First-principles data

- protonolysis reaction Sn(CH3O)2(CH3)2(g) + CH3OH(g) → Sn(CH3O)3(CH3)(g) + CH4(g): transition-state theory with Eckart tunneling on PW6B95-D3(BJ)//ωB97X-D3(BJ) (remark: the same calculation in ωB97M-V missed its lab check on rates) common logarithm of the high-pressure limiting rate coefficient in cm³ molecule⁻¹ s⁻¹ at 100 °C -31.7, common logarithm of the high-pressure limiting rate coefficient in cm³ molecule⁻¹ s⁻¹ at 200 °C -28.2, common logarithm of the high-pressure limiting rate coefficient in cm³ molecule⁻¹ s⁻¹ at 300 °C -25.8, common logarithm of the high-pressure limiting rate coefficient in cm³ molecule⁻¹ s⁻¹ at 400 °C -24.1
- reaction Rh(EtCp)(chd)* + H* → Rh(chd)* + EtCpH* on Rh(100), EtCpH: 1-ethylcyclopentadiene, chd: 1,3-cyclohexadiene: r2SCAN+rVV10//rev-vdW-DF2 (remark: the same calculation in rev-vdW-DF2 missed its lab check; the path may rise further; only an estimate, as no saddle converged) ΔE‡ from the separately adsorbed reactants 0.23 eV
- ClF3 adsorbed on freestanding monolayer h-BN, molecular adsorption, coverage 0.74 nm⁻²: ωB97M-V//r2SCAN+rVV10 (remark: not checked against measurements) binding energy to the surface (negative if bound) -0.24 eV
- interstitial H near the interface of SiO2 on Si0.5Ge0.5(001) strained to Si, 1.8 Å into the amorphous SiO2 from interface 1, bonded to 1 Si at charge +1, bonded to 1 Si at charge -1: HSE06 (remark: one site in one model; this method missed its lab check) isotropic hyperfine coupling constant A_iso of the 73Ge nucleus with the most spin density, charge state 0 -114.0 MHz
- cuprite cuprous oxide, Cl_O center, total magnetic moment 0 μB for q = +1 and 1 μB for q = 0: DD-r2SCAN (remark: it has rearranged away from the named sites; one charge is never the lowest (negative U); such values missed their lab check) vertical excitation energy from the defect level to the CBM, initial charge state 0 1.74 eV, vertical photoluminescence energy for hole capture at charge 0 0.41 eV
- amorphous In2O3, In atom (bonded to 6 O; 3.92 Å from the defect) at interstitial H (charge -1; as a hydroxyl; nearest metals In at 2.6 Å, In at 2.7 Å, In at 2.7 Å, In at 2.7 Å and In at 2.9 Å): LAK on r2SCAN geometries (remark: such values missed their lab check, which had only other elements; a learned potential made the glass; it may ionize in a larger cell; metals trap two of the electrons, and in HSE06 such forms are almost never as stable as charge +1; the sign means little, as η is near 1) ¹¹⁵In C_Q 154 MHz
- bare Pt(111), ordered monolayer of the carboxylic acid C12H24O2 (R-COOH → RCOO* + ½ H2, R = undecyl), 3.75 molecules per nm², 1 per cell: optB88-vdW on rev-vdW-DF2 geometries (remark: not checked against measurements) SAM formation energy per molecule vs the unfunctionalized surface and gas-phase precursor (negative if exothermic) -1.51 eV
- silicon-I, Se_Si–N_Si complex, total magnetic moment 0 μB for q = +1 and 1 μB for q = 0: r2SCAN (remark: depends on the cell's size; such values missed their lab check) lattice relaxation energy in charge state +1, starting from the relaxed structure of charge state 0 0.02 eV, Huang–Rhys factor in charge state +1, starting from the geometry of charge state 0 0.66, effective phonon energy ħΩ in charge state +1, along the +1/0 configuration coordinate 25 meV, lattice relaxation energy in charge state 0, starting from the relaxed structure of charge state +1 0.02 eV, Huang–Rhys factor in charge state 0, starting from the geometry of charge state +1 0.64, effective phonon energy ħΩ in charge state 0, along the +1/0 configuration coordinate 24 meV
- carbon (C) in Fd-3m, S_C–S_C complex, lowest-energy configuration for each charge state: HSE06 ε(+2/+1) − E_VBM at ΔV/V = -1.5% (hydrostatic) 2.708 eV, ε(+2/+1) − E_VBM at ΔV/V = +1.5% (hydrostatic) 2.896 eV, charge transition level ε(+2/+1) relative to the VBM at -2% biaxial strain in the (001) plane, most favorable defect orientation 2.231 eV, charge transition level ε(+2/+1) relative to the VBM at +2% biaxial strain in the (001) plane, most favorable defect orientation 2.443 eV, thermodynamic transition level (+2/+1) relative to the valence band maximum, uniaxial stress along [110] giving -1% strain, energetically preferred orientation 2.612 eV, thermodynamic transition level (+2/+1) relative to the valence band maximum, uniaxial stress along [110] giving +1% strain, energetically preferred orientation 2.550 eV
- zirconium nitride (ZrN) in Fm-3m, Cr_Zr center, chemical potentials bounded by the elemental phases or spontaneous vacancy formation, competing compounds not considered: RPBE on r2SCAN geometries (remark: not checked against measurements) solution energy of Cr under Zr-rich conditions, relative to bulk Cr 2.70 eV, solution energy of Cr under N-rich conditions, relative to bulk Cr 0.73 eV
- ordered Hf0.5Zr0.5O2 in Pc, Y_Zr–N_O complex, polar orthorhombic phase, alternating Hf and Zr (001) planes, +2 charge state, 3-fold coordinated O site, C1 symmetry: PBEsol at r2SCAN's lattice (remark: the structure may be metastable in r2SCAN) mean separation of the defect's nitrogen atom from 2 neighbouring oxygen atoms 1.460 Å
- substitutional fluorine on the selenium sublattice of an unsupported 2H-WSe2 monolayer at 4% tensile biaxial strain: r2SCAN+rVV10 stable charge state at midgap Fermi level 0.00 e
- Zn2SiO4 in non-crystalline form, reaction Si-O + H2 → Si-H + H-O of one molecule with one Si-O bond, at a representative 1.6 Å Si–O bond, with the attacked Si coordinated by 4 O, and the leaving O by 1 Si and 2 Zn at 96° and 149° to that bond: r2SCAN on r2SCAN+rVV10 geometries (remark: not checked against measurements; a learned potential made the glass; the search is unsure in glasses with a metal) E(pre-reaction complex) − E(empty glass) − E(free molecule) 0.22 eV
- 4H-SiC in P63mc, vacancy on C's site, 4H polytype, hexagonal (h) C site, charge +2: r2SCAN + T-matrix (remark: not checked against measurements; the defect's scattering is probably a little low; a charged defect's resonance can depend on the cell's size; a lower structure may have been missed; this charge state may not be the stable one) ν_res, lowest resonant scattering frequency of phonons, sharp or broad, from phase shifts 5.8 THz
- gas-phase TS for protolytic formation of W(NH2)4F2 from W(NH2)3F3 and NH3 with release of HF, S = 0 pathway: ωB97X-D3(BJ) bond-forming H···F distance 1.12 Å, forming-bond H-F Mayer BO 0.53
- a-In–Ga–Zn–O with cation ratio In:Ga:Zn = 2:1:3, O atom (bonded to 1 In and 2 Ga; 2.87 Å from the defect) at an O vacancy holding one H (charge -1; as H on metal; the missing O was bonded to 1 Ga and 3 Zn; nearest metals Ga at 1.8 Å, Zn at 1.9 Å, Zn at 2.5 Å, Zn at 2.9 Å and Zn at 3.3 Å): r2SCAN (remark: such values missed their lab check; a learned potential made the glass; it may ionize in a larger cell; metals trap two of the electrons, and in HSE06 such forms are almost never as stable as charge +1) ¹⁷O quadrupolar coupling constant C_Q 4.36 MHz, electric-field-gradient (EFG) asymmetry η 0.45